Formula; Symmetry; Theory; Electron effective mass m* [m_0]; experimental value
bulk Janus 2H-molybdenum sulfoselenide; -; HSE06 with spin-orbit coupling where it matters; 0.71; -
Al₃BC; P6₃/mmc, hexagonal; r2SCAN+rVV10; 0.27; -
CaBePH; P4/nmm; r2SCAN; 0.43; -
Li₄Cu₂SbAs; I-42d, tetragonal; r2SCAN; 0.39; -
CaAgSb; Pnma, orthorhombic; r2SCAN; 0.54; -
aluminium thiophosphate; P-42c, tetragonal; r2SCAN; 0.82; -
MgZnC; F-43m; r2SCAN; 0.11; -
ZnZrNI₃; Pmmn, orthorhombic; r2SCAN+rVV10; 0.45; -
RbKPb2O3; R32; r2SCAN; 0.55; -
Zn₃SeS₂; Imm2, orthorhombic; r2SCAN; 0.18; -
AuAlS₂; R-3m, rhombohedral; r2SCAN; 0.33; -
Ba2CaTeO6; Fm-3m; r2SCAN; 0.49; -
NaGeP; P6₃mc, hexagonal; r2SCAN; 0.29; -
BiScO3; C2/c; r2SCAN; 0.55; -
Ga2O3; P-3m1; r2SCAN; 0.34; Ga2O3 (β, C2/m): electron mass 0.284 m_e (single crystal, 300 K, isotropic, no detectable anisotropy, n-type, optical Hall effect)
NaHoS₂; R-3m, rhombohedral; r2SCAN+rVV10; 0.52; -